Crystal & Space group & System & Theory & Result \\
\hline
GaAlP2 & Cm & +3% biaxial strain in the (010) plane & GGA-PBE & longest Ga bond length in the first coordination shell 2.454 angstrom; out-of-plane strain ε$_⊥$ for the (010) orientation -1.460 % \\
CrFe$_3$O$_6$ & R3 & -1% biaxial strain in the (0001) plane & GGA-PBEsol & total magnetic moment per atom 0.20 μB per atom \\